First-principles data

At the vdW-DF-C09 level, CsLaMoO5 [P4/nmm, tetragonal] (at 3 GPa) shows a V/N of 16.8 Å3/atom.